Computed values

- Si-I, interstitial nickel atom (Ni$_{\mathrm{i}}$), neutral, 1e20 defects/cm³: PBEsol (partly with r2SCAN force constants) + T-matrix and Boltzmann transport (remark: the same calculation in r2SCAN missed its lab check; rough, as an atom is too loosely held to be harmonic) average phonon-defect scattering rate at 1 THz due to force-constant changes only 0.036 ns⁻¹, average phonon-defect scattering rate at 1.5 THz due to force-constant changes only 0.22 ns⁻¹, average phonon-defect scattering rate at 2 THz due to force-constant changes only 0.92 ns⁻¹, average phonon-defect scattering rate at 3 THz due to force-constant changes only 35 ns⁻¹, average phonon-defect scattering rate at 4 THz due to force-constant changes only 65 ns⁻¹, average phonon-defect scattering rate at 6 THz due to force-constant changes only 76 ns⁻¹
- pristine α-Al$_{2}$O$_{3}$(0001), C atom (bonded to H and 2 C; one of 5 alike) of intact adsorbed MgCp2, coverage 0.73 per nm²: r2SCAN ΔSCF on r2SCAN+rVV10 geometries (remark: its lab check passed, but had no case like this; partly dissociated, with a bond stretched by over 18%) C 1s core-electron binding energy (CEBE) from the adsorbate-free substrate's vacuum level on a scale anchored to one measured line 288.92 eV
- a free-standing (101) film of 3 cation layers cut from tetragonal (P42/nmc) HfO2, indexed on a 3.6 × 3.6 × 5.2 Å cell, bare: HSE06 on r2SCAN+rVV10 geometries (remark: this method missed its lab check; the k-mesh can miss a band edge) bulk-referenced ionization potential (average of the two surfaces) 8.37 eV
- InGaZnO$_{4}$ quenched into the amorphous state at 270 K ps⁻¹, O atom (neighbours Zn at 1.96 Å (which has 4 O), Zn at 1.98 Å (4 O), In at 2.05 Å (4 O); 2.93 Å from the defect) at an O vacancy (charge +2; the missing O was bonded to 1 In and 2 Zn; nearest metals Zn at 1.9 Å, Zn at 2.3 Å, In at 2.4 Å, Zn at 3.3 Å and In at 3.3 Å): LAK on r2SCAN geometries (remark: such values missed their lab check; a learned potential made the glass; the sign means little, as η is near 1) ¹⁷O NMR quadrupolar coupling parameter C_Q 3.77 MHz, EFG asymmetry parameter η 0.96
- gas-phase reaction CuCl(OH2) → CuCl + H2O: r2SCAN-D4//PBE0-D3(BJ) (remark: this method missed its lab check) bond strength as the dissociation enthalpy at T = 298 K 130.9 kJ mol⁻¹
- organosilicate glass (SiCOH) with 25% of its bridges as Si-CH$_{2}$-Si (Si$_{32}$C$_{16}$O$_{48}$H$_{32}$ model), reaction Si-C + NH3 → Si-NH2 + H-C of one molecule with one Si-C bond, at one 1.87 Å bond picked as typical, with the attacked Si bonded to 2 O and 2 C, and the leaving C to 2 H and 2 Si at angles of 108°, 108° and 120° to the bond: rev-vdW-DF2 on r2SCAN+rVV10 geometries (remark: the same calculation in r2SCAN+rVV10 missed its lab check on reaction energies; the glass is a bond-switching model) net reaction energy E$_{rxn}$ (reference: molecule in vacuum and empty glass matrix, negative values favorable) 0.30 eV
- CHF$_{3}$ on the siloxane-terminated α-quartz SiO$_{2}$(0001) surface, coverage 0.70 per nm², intact: r2SCAN+rVV10 (remark: not checked against measurements) electronic adsorption energy ΔE$_{ads}$, exothermic negative -0.26 eV
- 180° polarization domain wall with (100) as its wall plane in ferroelectric tetragonal PbTiO$_{3}$, at +1% biaxial strain across the polar axis: r2SCAN meta-GGA (remark: the same calculation in r2SCAN+rVV10 missed its lab check) DW width 2ξ from tanh fit 2.3 Å
- formation of C* and OH* from CH* and O* on the Mo(321) facet: rev-vdW-DF2 (remark: this method missed its lab check) E$_{TS}$ − E$_{IS}$, with the reactants adsorbed separately as the initial state 1.28 eV
- clean Ir(111) surface, MoOCl4 adsorbed, 1.02 nm² cell: rev-vdW-DF2//r2SCAN+rVV10 (remark: this method missed its lab check on desorption; a lower, reacted state exists; the adsorbed molecule has a nearly broken bond) molecular adsorption energy, E(surface + molecule) − E(surface) − E(molecule) -2.78 eV
- single Cu adatom on a pseudomorphic Cu monolayer on Ta(110): GGA-PBEsol (remark: the same calculation in r2SCAN+rVV10 missed its lab check on metal adatoms; the adatom is metastable, as it's lower once it enters or rearranges the surface; the adatom is partly embedded, or the surface buckles under it; the added element's arrangement is assumed) energy change on adsorbing an isolated atom on the surface (negative if bound) -4.007 eV
- bare Ru(0001) surface, ordered monolayer of the alcohol C12H26O (R-OH → RO* + ½ H2, R = dodecyl), 3.97 molecules per nm², 1 per cell: rev-vdW-DF2 (remark: not checked against measurements) monolayer formation energy per molecule from the uncoated substrate and the vapor (negative values favorable) -1.73 eV, ΔE$_{rxn}$ per unit area (vs uncoated surface + gas, negative if exothermic) -6.9 eV/nm², work function of the unfunctionalized surface 5.34 eV
- pseudomorphic Ni on Cu(100): GGA-PBEsol (remark: the same calculation in r2SCAN+rVV10 missed its lab check on wetting) energy per atom to add ML 1, referenced to strain-free bulk metal (negative if wetting) 0.44 eV, energy change per atom on transferring metal from its unstrained bulk to monolayer 2 -0.08 eV, energy change per atom on transferring metal from its unstrained bulk to monolayer 3 0.01 eV, formation energy of the first monolayer per unit area, from the bulk metal and the bare substrate 1.10 J m-2, binding energy per atom of the first monolayer relative to free atoms (positive = bound) 5.02 eV, energy change per atom on swapping the first monolayer with the substrate's outermost layer -0.38 eV
- hexagonal GaN, fluorine–vacancy defect pair (F$_{\mathrm{i}}$–V$_{\mathrm{Ga}}$), charge -1, spin 1/2, about C1 symmetry, nucleus: Ga with 4 N at 1.93 to 1.95 Å, 1.93 Å from the atom with the most spin: HSE06 hybrid DFT (remark: the sign means little, as η is near 1) ⁶⁹Ga quadrupolar coupling constant C$_{Q}$ 10.7 MHz, EFG asymmetry parameter η 0.96
- clean Cu(111) surface, reaction HfCp(NMe2)3 → C11H22HfN3* + H* (by C-H scission; HfCp(NMe2)3 = (cyclopentadienyl)tris(dimethylamido)hafnium) at a full inhibitor layer of diethyl sulfide (bound by Et2S → C4H9S* + ½ H2; 2.7 per nm²), 1.48 nm² cell, gas at 10 Pa: transition-state theory on r2SCAN+rVV10 (remark: not checked against measurements; an unconfirmed saddle; with estimated vibrations) Arrhenius activation energy for reaction from the adsorbed state (250 °C) 1.26 eV, lg(A/s⁻¹) for the forward reaction of the adsorbed reactant, T = 250 °C 12.7, log10 of the first-order rate constant for reaction of the adsorbed species, in s⁻¹, at 250 °C 0.6, base-10 logarithm of the reactive sticking coefficient, 250 °C -12.5
- removal of one bromine atom from an isolated TaCl$_{2}$Br$_{2}$ molecule to leave TaCl$_{2}$Br: B2GP-PLYP-D3(BJ)//ωB97X-D3(BJ) (remark: not checked against measurements; a ground state's spin is unsure) bond dissociation energy (BDE) at 0 K 3.93 eV